orthorhombic Mg3In2Ga (space group Cmmm, No. 65), (010) facet, t_film = 13.6 Å; r2SCAN; average nearest-neighbor distance: 2.989 Å; slab thickness between the outermost nuclei: 11.64 Å; shortest interatomic distance: 2.913 Å
monoclinic AgCdInSe3 (space group Cm, No. 8); HSE06; unit-cell edge length a: 14.33 Å; unit-cell parameter b: 4.295 Å; c-axis lattice parameter: 6.174 Å; mass per unit volume: 5.541 g/cc; average nearest-neighbor distance: 2.603 Å; β (conventional cell): 115.5 degrees